First-principles data

WC (space group #187), Ca diffusion by exchange with a vacancy, on W's site, paired with a vacancy of W / optB86b-vdW on r2SCAN geometries (remark: not checked against measurements; may not be converged with the cell's size) / solute-vacancy binding energy (positive if they attract) 1.43 eV
ScAl (space group Pm-3m), Au migration by the vacancy mechanism, on Sc's site, paired with a vacancy of Sc / optB86b-vdW on r2SCAN geometries (remark: not checked against measurements) / solute-vacancy binding energy (positive if they attract) 0.12 eV
TaN (space group #189), Mg diffusion by exchange with a vacancy, on Ta's site, paired with a vacancy of Ta / optB86b-vdW on r2SCAN geometries (remark: not checked against measurements; may not be converged with the cell's size) / solute-vacancy binding energy (positive if they attract) -0.44 eV
TiB2 (space group #191), K diffusion by exchange with a vacancy, on Ti's site, paired with a vacancy of Ti / RPBE on r2SCAN geometries (remark: not checked against measurements; may not be converged with the cell's size) / solute-vacancy binding energy (positive if they attract) -0.14 eV
MoC (space group #187), Cd diffusion by exchange with a vacancy, on Mo's site, paired with a vacancy of Mo / RPBE on r2SCAN geometries (remark: not checked against measurements) / solute-vacancy binding energy (positive if they attract) 0.98 eV
RhSi (space group #62), Al diffusion by exchange with a vacancy, on Si's site, paired with a vacancy of Si, axes b < a < c / DFT (r2SCAN) (remark: not checked against measurements) / solute-vacancy binding energy (positive if they attract) 0.08 eV
RuSi (space group Pm-3m), Sn migration by the vacancy mechanism, starting from Sn on Ru's site and a vacancy of Ru, whose lowest pair has Sn moved to Si's site / RPBE on r2SCAN geometries (remark: not checked against measurements; may not be converged with the cell's size; the host rearranges differently round the pair and the lone vacancy) / solute-vacancy binding energy (positive if they attract) 0.54 eV
NbB2 (space group #191), Zr diffusion by exchange with a vacancy, on Nb's site, paired with a vacancy of Nb / optB86b-vdW on r2SCAN geometries (remark: not checked against measurements) / solute-vacancy binding energy (positive if they attract) 0.02 eV
NiSi2 (space group #225), Cu diffusion by exchange with a vacancy, on Ni's site, paired with a vacancy of Ni / RPBE on r2SCAN geometries (remark: not checked against measurements) / solute-vacancy binding energy (positive if they attract) 0.10 eV
AlIr (space group #221), Ni diffusion by exchange with a vacancy, on Al's site, paired with a vacancy of Al / optB86b-vdW on r2SCAN geometries (remark: not checked against measurements; may not be converged with the cell's size) / solute-vacancy binding energy (positive if they attract) -0.29 eV
Ni3Si (space group #221), Os diffusion by exchange with a vacancy, on Ni's site, paired with a vacancy of Ni / optB86b-vdW on r2SCAN geometries (remark: not checked against measurements) / solute-vacancy binding energy (positive if they attract) 0.19 eV
MoP (space group #187), Ge diffusion by exchange with a vacancy, on Mo's site, paired with a vacancy of Mo / DFT (r2SCAN) (remark: not checked against measurements; a structure wasn't relaxed in its final electronic state) / solute-vacancy binding energy (positive if they attract) 0.37 eV
ZrB2 (space group P6/mmm), La migration by the vacancy mechanism, on Zr's site, paired with a vacancy of Zr / optB86b-vdW on r2SCAN geometries (remark: not checked against measurements; may not be converged with the cell's size) / solute-vacancy binding energy (positive if they attract) 0.01 eV
V2N (space group #162), Mg diffusion by exchange with a vacancy, on V's site, paired with a vacancy of V / DFT (r2SCAN) (remark: not checked against measurements) / solute-vacancy binding energy (positive if they attract) 0.26 eV
VN (space group P-6m2), Sn migration by the vacancy mechanism, on V's site, paired with a vacancy of V / RPBE on r2SCAN geometries (remark: not checked against measurements; a structure wasn't relaxed in its final electronic state) / solute-vacancy binding energy (positive if they attract) 0.65 eV
ZrC (space group #225), Mg diffusion by exchange with a vacancy, on Zr's site, paired with a vacancy of Zr / PBEsol on r2SCAN geometries (remark: not checked against measurements) / solute-vacancy binding energy (positive if they attract) 2.66 eV
TiSi2 (space group #63), Mg diffusion by exchange with a vacancy, on Si's site, paired with a vacancy of Si, axes a < c < b / RPBE on r2SCAN geometries (remark: not checked against measurements) / solute-vacancy binding energy (positive if they attract) -0.02 eV
RhAl (space group Pm-3m), In migration by the vacancy mechanism, on Rh's site, paired with a vacancy of Rh / PBEsol on r2SCAN geometries (remark: not checked against measurements; may not be converged with the cell's size) / solute-vacancy binding energy (positive if they attract) 0.28 eV
Mo3Si (space group #223), Os diffusion by exchange with a vacancy, on Mo's site, paired with a vacancy of Mo / optB86b-vdW on r2SCAN geometries (remark: not checked against measurements) / solute-vacancy binding energy (positive if they attract) 0.47 eV
MoN (space group Pnma), Fe migration by the vacancy mechanism, on Mo's site, paired with a vacancy of Mo, axes b < c < a / optB86b-vdW on r2SCAN geometries (remark: not checked against measurements; the perfect host can distort, which makes this less sure) / solute-vacancy binding energy (positive if they attract) -0.05 eV
Mo2C (space group #60), Ag diffusion by exchange with a vacancy, on Mo's site, paired with a vacancy of Mo, axes a < c < b / DFT (r2SCAN) (remark: not checked against measurements) / solute-vacancy binding energy (positive if they attract) 0.50 eV
ZrSi2 (space group Cmcm), Ir migration by the vacancy mechanism, on Zr's site, paired with a vacancy of Zr, axes c < a < b / PBEsol on r2SCAN geometries (remark: not checked against measurements) / solute-vacancy binding energy (positive if they attract) 0.05 eV
Ni2Si (space group #62), Ca diffusion by exchange with a vacancy, on Ni's site, paired with a vacancy of Ni, axes b < a < c / optB86b-vdW on r2SCAN geometries (remark: not checked against measurements) / solute-vacancy binding energy (positive if they attract) 0.46 eV
Ti5Si3 (space group P63/mcm), Cr migration by the vacancy mechanism, on Ti's site, paired with a vacancy of Ti / DFT (r2SCAN) (remark: not checked against measurements) / solute-vacancy binding energy (positive if they attract) 0.02 eV